DFT results

When InP:S (F-43m, N_S = 6.1×10²⁰ cm⁻³, 3.12% of P sites) (periodic array of neutral dopants, at the undoped r2SCAN+rVV10 lattice, no spin-orbit coupling) is calculated with TASK on r²SCAN geometries (remark: the same calculation in HSE06 missed its lab check), the calculated change in the band gap on doping (between the host-like band edges) is -0.070 eV.

We ran PBE0-D3(BJ)//ωB97X-D3(BJ) on the gas-phase dissociative ionization e⁻ + BH(OH2) → B(OH2) + H⁺ + 2 e⁻ (remark: not checked against measurements; a structure keeps a stray imaginary mode; the neutral has a lower form) and found that its thermochemical threshold energy at 0 K is 17.10 eV.

When a single W adatom on Mo(100) is calculated with transition-state theory on r²SCAN+rVV10 with PBEsol's prefactor (remark: this method missed its lab check on barriers; the slab's magnetism may be an artefact), the rate per path of hopping in the easiest direction (25 °C) is 3.4e-26 s⁻¹, the rate per path of hopping in the easiest direction (100 °C) is 1.4e-18 s⁻¹, the rate per path of hopping in the easiest direction (250 °C) is 6.8e-10 s⁻¹ and the rate per path of hopping in the easiest direction (400 °C) is 4.4e-05 s⁻¹.

We ran r²SCAN+rVV10 on the etch step CHF3(g) → CHF2 (on 1 Cu) + F (on 3 Cu) (CHF3 breaking its C-F bond) on clean Cu(111) slab (0.88 nm² cell) and found that its Bader charge of the reacting C atom at the transition state is 1.48 e and its Bader charge of the reacting F atom at the transition state is -0.70 e.

We ran optB88-vdW//r²SCAN+rVV10 on the reaction O-H* + PH2(tBu) → O-PH(tBu)* + H2 (PH2(tBu) = (tert-butyl)phosphine) on OH-terminated amorphous SiO₂ (4.1 OH nm⁻²) (1.45 nm² cell) (remark: r2SCAN+rVV10 missed its lab check on barriers; one patch of a glass that a learned potential made; the slab has a lower form) and found that its activation barrier (from the adsorbed state) is 2.74 eV and its transition-state energy (relative to the separated reactants) is 1.70 eV.

We ran transition-state theory on optB88-vdW//r²SCAN+rVV10 (no better than guessing on published processes) on the initial uptake of Mo(CO)6 after the inhibitor benzenethiol (100 Pa; a layer with a one-molecule gap in each cell wherever it stays) on uncovered W(110) vs. NH₂/NH-terminated amorphous Si₃N₄ (4.3 and 4.3 per nm² respectively) (precursor at 10 Pa) (remark: r2SCAN+rVV10 missed its lab check on sticking probabilities; first steps on ideal surfaces, not a film's selectivity; one patch of a glass that a learned potential made; the slab has a lower form; this approach missed its lab check on selectivity; uptake on W(110) may be too high) and found that its log10 of the uptake rate on W(110) over that on Si3N4 (150 °C) is 10.4, its log10 of the uptake rate on W(110) over that on Si3N4 (250 °C) is 9.2 and its log10 of the uptake rate on W(110) over that on Si3N4 (350 °C) is 10.9.

We ran PBEsol + Boltzmann transport with a constant relaxation time on zirconium silver antimonide (Zr₅AgSb₃) (P6₃/mcm, #193) (r2SCAN structure) (remark: the same calculation in r2SCAN missed its lab check on Hall coefficients for a constant mean free path; so anisotropic that a polycrystal's value can lie far from the mean) and found that its ordinary weak-field Hall coefficient at 295 K (negative if electron-like) (field along a) is -3.53 ×10⁻¹⁰ m³/C, its ordinary weak-field Hall coefficient at 295 K (negative if electron-like) (field along c) is -22.9 ×10⁻¹⁰ m³/C and its ordinary weak-field Hall coefficient at 295 K (negative if electron-like) (averaged over directions) is -10.0 ×10⁻¹⁰ m³/C.

When the reaction Hf(NEtMe)4 → Hf(NEtMe)3* + NEtMe* (Hf(NEtMe)4 = tetrakis(ethylmethylamido)hafnium) at a full inhibitor layer of butanethiol (bound by BuSH → C4H9* + S* + ½ H2; 2.7 per nm²) on W(110) (clean surface) (1.48 nm² cell, gas at 10 Pa) is calculated with transition-state theory on r²SCAN+rVV10 (remark: not checked against measurements; the inhibitors move aside, over an unknown barrier; with estimated vibrations), the log10 of the prefactor of the reaction from the adsorbed state in s⁻¹ (250 °C) is 9.6 and the log10 of the rate constant of the reaction from the adsorbed state in s⁻¹ (250 °C) is -13.1.

When the reaction O-H* + MoOF4 → O-MoOF3* + HF at a full inhibitor layer of acetic acid (bound by AcOH + OH* → C2H3O2* + H2O; 5.4 per nm²), less one molecule per cell, on OH-terminated amorphous Al₂O₃ (7.2 OH nm⁻²) (1.11 nm² cell, gas at 10 Pa) is calculated with transition-state theory on r²SCAN+rVV10 (remark: not checked against measurements; one patch of a glass that a learned potential made; the reference layer relaxed to a lower form; the slab has a lower form; with estimated vibrations), the Arrhenius activation energy of the reaction from the adsorbed state (400 °C) is 1.52 eV, the log10 of the prefactor of the reaction from the adsorbed state in s⁻¹ (400 °C) is 13.2, the log10 of the rate constant of the reaction from the adsorbed state in s⁻¹ (400 °C) is 1.9, the log10 of the reverse rate constant in s⁻¹ (400 °C) is 8.6 and the log10 of the reaction probability per collision (400 °C) is -8.6.

When F on O's site in amorphous In-Ga oxide (In:Ga = 1:2) (at an O site originally bonded to Ga at 1.88 Å, Ga at 1.94 Å, Ga at 2.03 Å, Ga at 2.07 Å) is calculated with DD-PBE0 (remark: a learned potential made the glass; not checked against measurements; one site in one model), the reaction energy of filling the O vacancy (negative if favourable) (from ½F2, charge 0 when empty and +1 when filled, Fermi level at the conduction band minimum) is -3.65 eV and the reaction energy of filling the O vacancy (negative if favourable) (from ½F2, charge +2 when empty and +1 when filled, Fermi level at the conduction band minimum) is -4.78 eV.

We ran transition-state theory on PBEsol on a single Ru adatom at an A step (with a square microfacet) of Ru(0001) (remark: the same calculation in r2SCAN+rVV10 missed its lab check on barriers; the prefactor is assumed, and may be tenfold off) and found that its rate per path of descending the step by exchange (25 °C) is 300 s⁻¹, its rate per path of descending the step by exchange (100 °C) is 31000 s⁻¹, its rate per path of descending the step by exchange (250 °C) is 6.4e+06 s⁻¹ and its rate per path of descending the step by exchange (400 °C) is 1.2e+08 s⁻¹.

We ran scalar-relativistic LDA on an isolated pair of neutral Zr and Te atoms (lowest electronic state found, relative to the separate atoms) (remark: not checked against measurements) and found that its interaction energy (1.4 Å apart) is 50.53 eV, its interaction energy (1.5 Å apart) is 33.51 eV, its interaction energy (1.6 Å apart) is 21.59 eV, its interaction energy (1.8 Å apart) is 6.235 eV, its interaction energy (2 Å apart) is -1.126 eV and its interaction energy (2.2 Å apart) is -4.269 eV.

We ran r²SCAN+rVV10 on rev-vdW-DF2 geometries on an ordered monolayer of the carboxylic acid C9H18O2 (R-COOH → RCOO* + ½ H2, R = octyl) on clean TiN(100) surface (4.48 molecules per nm², 2 per cell) (remark: not checked against measurements) and found that its reaction energy per molecule (from the uncoated surface and the gas, negative if favourable) is -3.15 eV and its work function of the uncoated surface is 2.79 eV.

When the Σ7 (321)[-111] symmetric tilt grain boundary in rock-salt MgO is calculated with DFT (PBEsol) (remark: not checked against measurements), the work of separation is 2.05 J/m².

When HCOOH(ads) → HCOO(ads) + H(ads) on Rh(111) at a CO precoverage of 9.9 nm⁻² (1.01 nm² cell) is calculated with optB88-vdW//rev-vdW-DF2 (remark: the same calculation in rev-vdW-DF2 missed its lab check on clean surfaces' barriers; the barrier may be too high, as the path starts above the reactants' lowest state; any barrier to entering the layer is left out), the energy of the transition state relative to the gas-phase reactant is 0.00 eV.

We ran rev-vdW-DF2 on Co_2 on unpassivated Si(100) p(2×2) (buckled-dimer reconstruction) (unreacted with the surface) (remark: the same calculation in r2SCAN+rVV10 missed its lab check; an atom lies within the surface; the flat form isn't level) and found that its energy of the heaped or upright form less the flat-lying form is 0.52 eV.

When molybdenum disilicide (I4/mmm, #139) (C11b structure) is calculated with r2SCAN meta-GGA, the Bader charge of Mo (on the site beside 10 Si) is 0.10 e and the Bader charge of Si (on the site beside 5 Si and 5 Mo) is -0.05 e.

We ran r2SCAN meta-GGA on CsCl-type ScAl(110) capped with a thin melt-quenched TiN layer (layer of 44 atoms per nm², mean of 2 samples, 128 Å² surface cell) (remark: not checked against measurements; a learned potential made the layer; the bare face reconstructs in this cell; so thin a layer can crystallize, which makes the result depend on the cell) and found that its fraction of reflected electrons that keep their in-plane wavevector is 0.57 and its fraction of electrons reflected into another band is 0.25.

When the gas-phase ion-pair formation e⁻ + TiCpF → TiF⁺ + Cp⁻ + e⁻ is calculated with r²SCAN-D4//ωB97X-D3(BJ) (remark: not checked against measurements), the thermochemical threshold energy at 0 K is 9.73 eV.

When interstitial H near the interface of Al2O3 on Si(001) (0.2 Å into the Si from interface 2, the lower (001) face of Si against Al2O3, bonded to 1 O at charge +1, bonded to 1 Si at charge -1) is calculated with TASK (remark: one site in one model; one charge is only metastable; the same calculation in HSE06 missed its lab check), the transition level above valence band of Si (0/-1) is -0.41 eV.

When the aqueous oxidation of the Ge-Ge bond of Ge(SiH3)2(OH)-GeH3 (a cluster model of SiGe) by peracetic acid (3 further explicit waters, etchant at 1 mol/L, one-step oxidation) is calculated with ωB97M-V/C-PCM//B3LYP-D4 (remark: this method missed its lab check; B3LYP-D4 and ωB97M-V disagree, so the saddle may be misplaced; probably too high, as this functional overestimates saddles with a long O-O bond; ωB97M-V's barriers for Ge and SiGe are far above those from measured etch rates), the Gibbs energy barrier at 25 °C (largest rise from the reactants or any minimum reached first) is 132.9 kJ/mol and the log10 of the Eyring rate per bond in s⁻¹ (25 °C, 1 mol/L of etchant) is -10.5.

When diffusion of subsurface N toward the Al-terminated RuAl(100) surface (1.4 N atoms/nm², from its most stable site up to 2.15 Å deep to that on the surface) is calculated with rev-vdW-DF2 + harmonic transition-state theory (remark: not checked against measurements), the log10 of the rate constant in s⁻¹ (200 °C) is 3.1, the log10 of the rate constant in s⁻¹ (300 °C) is 4.8 and the log10 of the rate constant in s⁻¹ (400 °C) is 6.1.

When ZnO (P63mc) with Sb on 2.08% of the Zn sites (8.8×10²⁰ cm⁻³) (periodic array of neutral dopants, at the undoped r2SCAN lattice, site symmetry 3m, no spin-orbit coupling) is calculated with LAK on r²SCAN geometries (remark: the same calculation in HSE06 missed its lab check; another form is close in energy, and other methods may prefer it), the Fermi level above the valence band edge is 2.525 eV, the rise of the absorption edge is 1.178 eV, the optical effective mass of the electrons is 0.484 m_e and the unscreened plasma energy is 1.59 eV.

When extra O atom at an interstitial site near the amorphous SiO₂/amorphous InGaZnO₄ interface (1.1 Å into the amorphous InGaZnO4 from interface 2, bonded to 3 In at charge +2, bonded to 1 Ga + 2 Zn at charge -2, Fermi level at the VBM of amorphous InGaZnO4, against O2 molecules) is calculated with r2SCAN meta-GGA (remark: one site in one model; not converged with the cell's size; not checked against measurements), the formation energy (charge -2) is 2.62 eV.